Calculated properties

compound; symmetry; theory; result
orthorhombic Y4Au3Sn; Pmm2, #25; r2SCAN; states at Fermi level with spin-orbit coupling 0.65 per eV per atom
monoclinic La2Au; C2/m, #12; r2SCAN; "absorption of a small sphere in water (400 to 700 nm) 23 μm²/μm³; absorption of a small sphere in water (700 to 1350 nm) 3.9 μm²/μm³"
rhombohedral ZnPtO3; R-3, #148; r2SCAN; "elastic constant (C11) 317 GPa; elastic constant (C12) 157 GPa; elastic constant (C13) 137 GPa; elastic constant (C33) 200 GPa; elastic constant (C44) 29.9 GPa; elastic constant (C14) 13.3 GPa"
La4NiZn; F-43m; r2SCAN; "electrons per atom (filled shells, La 5d) 2.4; band centre from the Fermi level (filled shells, La 5d) -1.35 eV; electrons per atom (filled shells, La 4f) 0.1; band centre from the Fermi level (filled shells, La 4f) -1.15 eV; electrons per atom (filled shells, Ni 3d) 8.8; band centre from the Fermi level (filled shells, Ni 3d) -2.18 eV"
orthorhombic GdRuB2; Pnma, #62; r2SCAN; "magnetisation 1.53 T; spin polarisation at Fermi level 15 %"
tetragonal LaZn2Si2; I4/mmm, #139; r2SCAN; "absorption of a small sphere in water (400 to 700 nm) 13 μm²/μm³; absorption of a small sphere in water (700 to 1350 nm) 4.4 μm²/μm³"
monoclinic C26H20CoN10S2; C2/m, #12; r2SCAN+rVV10; "quadrupole coupling size (S) 35.8 MHz; highest NQR line (S) 17.9 MHz"
monoclinic BiAuSnTe3; P21/m, #11; r2SCAN shifted to the HSE06 gap+SOC; "refractive index at 589 nm (nearly perpendicular to the bc plane) 3.87; refractive index at 589 nm (along b) 4.56; refractive index at 589 nm (at 7° from c) 5.11"
Cr4AuGaC2; P-6m2; r2SCAN; "plasma frequency 2.18 eV; rms Fermi velocity 2.31 ×10⁵ m/s; resistivity times mean free path 26.8 ×10⁻¹⁶ Ω m²; lowest plasma frequency 1.18 eV; highest plasma frequency 2.54 eV; resistivity times mean free path along best axis 19.8 ×10⁻¹⁶ Ω m²"
ErHg3; P63/mmc; r2SCAN; "mean Bader charge (Er) 1.67 e; mean Bader charge (Hg) -0.56 e"
tetragonal CaCu2F8; I422, #97; r2SCAN shifted to the HSE06 gap; "onset of direct absorption at 1 per μm 4.06 eV; calculated onset above band gap 0.21 eV; onset of direct absorption at 10 per μm 4.18 eV; direct absorption at 589 nm 0.00 per μm; efficiency of an ideal solar cell 0.5 μm thick by direct absorption 0.0 %"
C4H16Br6N2Sn; Pnnm; r2SCAN+rVV10; "mean Bader charge (N) -1.10 e; mean Bader charge (H) 0.17 e; mean Bader charge (Sn) 1.81 e; mean Bader charge (C) 0.26 e; mean Bader charge (Br) -0.57 e"
trigonal TlScSnF6; P3, #143; r2SCAN shifted to the HSE06 gap; "onset of direct absorption at 1 per μm 5.78 eV; calculated onset above band gap 0.14 eV; onset of direct absorption at 10 per μm 5.87 eV; direct absorption at 589 nm 0.00 per μm; efficiency of an ideal solar cell 0.5 μm thick by direct absorption 0.0 %"
C13H9ClOS; P21; r2SCAN+rVV10; "electrons per atom (filled shells, S 3p) 3.7; band centre from the valence band top (filled shells, S 3p) -3.56 eV; electrons per atom (filled shells, Cl 3p) 5.1; band centre from the valence band top (filled shells, Cl 3p) -3.30 eV"
monoclinic Y6CO5; C2/m, #12; r2SCAN; "interband ε2 (3 eV) 1.5; interband ε2 (5 eV) 2.0"
orthorhombic YIrGa4; Cmcm, #63; r2SCAN; states at Fermi level with spin-orbit coupling 0.28 per eV per atom
trigonal MgAlIO6; P-31c, #163; r2SCAN; r2SCAN gap without the coupling 3.51 eV
Li2TiOS2; P21/c; r2SCAN; energy of formation -1.9 eV/atom
orthorhombic Y3Sc; Pmm2, #25; r2SCAN; "electrons per atom (filled shells, Y 4d) 2.1; band centre from the Fermi level (filled shells, Y 4d) -1.01 eV; electrons per atom (filled shells, Sc 3d) 1.7; band centre from the Fermi level (filled shells, Sc 3d) -0.83 eV"
tetragonal Sc2OsGa; P4/mmm, #123; r2SCAN; energy of formation -0.6 eV/atom
monoclinic Cu2CoCl5; Cm, #8; r2SCAN+U+rVV10; states at the Fermi level 0.032 per eV per atom
orthorhombic Ti4Sb2N; Pbam, #55; r2SCAN; "field gradient Vzz (Sb) -11.5 ×10²¹ V/m²; field gradient's asymmetry (Sb) 0.83; quadrupole coupling size (Sb) 151 MHz; highest NQR line (Sb) 41.1 MHz; field gradient Vzz (N) -2.10 ×10²¹ V/m²; field gradient's asymmetry (N) 0.33"
AgTiF5; C2/c; r2SCAN; "energy above hull 3 meV/atom; cohesive energy 4.67 eV/atom; density 3.93 g/cm³"
orthorhombic CsSrAs; Pnma, #62; r2SCAN+rVV10 shifted to the HSE06 gap; "refractive index at long wavelengths 2.49; electronic permittivity 6.18; refractive index at 589 nm 2.84; birefringence at long wavelengths 0.034; birefringence at 589 nm 0.041; onset of direct absorption at 1 per μm 2.39 eV"